Task: estimate the r²SCAN with hybrid band edges result for a 4H-SiC channel with a Hf₀.₈La₀.₂O₁.₃₈N₀.₃₅ dielectric (remark: a learned potential made the glass).
Answer: hole barrier 1.18 eV

Task: estimate the r²SCAN+rVV10 result for cubic TbN(100) deposited on cubic BP(110).
Answer: work of separation 0.65 J/m², shortest distance across 2.95 Å and interface dipole -1.36 eV

Task: estimate the r²SCAN with HSE06 band edges result for an Y contact to AlGaN₂(0001) (remark: this method failed its lab check).
Answer: electron barrier 1.02 eV and hole barrier 3.16 eV

Q: What does r²SCAN+rVV10 give for Au(001) on V-ended V3Si(001) (A15 structure)?
A: The work of separation is 3.64 J/m², the work of adhesion (at most twice the metal's surface energy) is 2.79 J/m², the contact angle is 0 degrees and the spacing is 1.17 Å.